Calculated properties

Within r²SCAN+D4, orthorhombic BiSb₃O₄Br₄ [No. 38] is found to have a calculated density of 6.48 g cm⁻³ and a formation energy with respect to competing phases of 30 meV/atom.
Within PBE, hexagonal MnPtAl [No. 194] is found to have a calculated energy band gap of 0.00 eV.
orthorhombic K₂AuBi [No. 63] was studied in r2SCAN, where its Bader charge on Au equals -0.71 e.
Within PBEsol against the same mixture, Y2Rh3PtSi4 [Ibam] (compare: mixture) is found to have a PBEsol decomposition energy ΔE_decomp (compound minus competing-phase mixture) of 19 meV/atom.
Experiment gives SeO2 (selenolite, P42/mbc) a density of 4.162 g/cm³. Within r²SCAN+rVV10, beta-SeO2 [Pmc21] is found to have a calculated density of 4.41 g cm⁻³ and a cohesive energy of 3.55 eV atom⁻¹.
tetragonal Sr₂InO₃Br [No. 129] was studied in r²SCAN+rVV10, where its volume per atom equals 18.1 Å³ per atom.
Within r²SCAN+U, monoclinic Mn₂MoF₇ [No. 5] is found to have a net magnetization of 0.00 μ_B/atom.
Within r2SCAN, triclinic Zn₃(SO₄)₂(TeO₃) [No. 1] is found to have an E_form of -1.45 eV atom⁻¹.
hexagonal UPdAs [No. 194] was studied in r2SCAN, where its calculated density equals 10.97 g cm⁻³, its formation energy with respect to competing phases equals 14 meV/atom, its cohesive energy equals 5.04 eV atom⁻¹ and its electronic DOS g(EF) equals 0.12 per eV per atom.
Ta2OsPtSn2 [I-42d] was studied in HSE06, where its calculated direct gap Eg^dir equals 1.58 eV.
Within r2SCAN, CoNi2Cu [P4/mmm] is found to have an E_form of 0.02 eV atom⁻¹.
cubic Ar₂NaSbF₆ [No. 225] was studied in r2SCAN, where its bulk elastic modulus equals 19 GPa.
Within r2SCAN, tetragonal Li₁₀Sm₂Zn₃ [No. 139] (remark: 4f moments left out) is found to have a net magnetization of 0.00 μ_B/atom.
tetragonal UFeCoSi₂ [No. 129] (nonmagnetic calculation) was studied in r2SCAN, where its shear modulus G equals 109 GPa and its E-modulus equals 275 GPa.
rhombohedral ScTiN₂ [No. 166] was studied in r2SCAN, where its net magnetization equals 0.00 μ_B/atom.
orthorhombic Rb₂AgAs [No. 63] was studied in r2SCAN, where its electronic contribution to the dielectric constant from r2SCAN equals 5.96.